DFT results

Cu1 Ge1 Pd2 in No. 225, lattice fixed to that of Pd2CuSn | BEEF-vdW | electronic DOS in a window of about ±0.2 eV centered on the Fermi energy: 0.642 states/eV per atom | ⟨v_F⟩: 5.173 10⁵ m/s